Calculated properties

YFeIrO6 (P312) by r2SCAN+U → E_f -1.9 eV per atom
orthorhombic SnO2 (tin oxide) (Imm2, orthorhombic) by HSE06 → E_f -1.5 eV per atom; vs measured: SnO2 (rutile, P42/mnm): formation enthalpy = -138.8 kcal/mol, or -2.006 eV/atom